Simulation summary

(101) face of α-cristobalite (SiO₂) bearing 4.9 single silanols (≡Si–OH) per square nanometre, reaction Si-O-H* + Zr(NMe2)4 → Si-O-Zr(NMe2)3* + HNMe2 (next cycle's ligand exchange; following O-H* + SiCl4 → O-SiCl3* + HCl and then O-SiCl3* + H2O → O-SiCl2(OH)* + HCl and then O-SiCl2(OH)* + H2O → O-SiCl(OH)2* + HCl and then O-SiCl(OH)2* + H2O → O-Si(OH)3* + HCl; the grafted Si is bonded to one O of the surface), computational cell spanning 1.63 nm^2 / rev-vdW-DF2//r2SCAN+rVV10 (remark: not checked against measurements) / adsorption energy before reaction (negative if bound) -1.50 eV / reaction energy (from the separated reactants to the separated products) -1.28 eV / reaction energy (from the separated reactants to the separated products, at the best site found) -1.54 eV / reaction energy (from the separated reactants to the adsorbed products, before desorption) -1.93 eV / desorption energy of the gaseous product 0.65 eV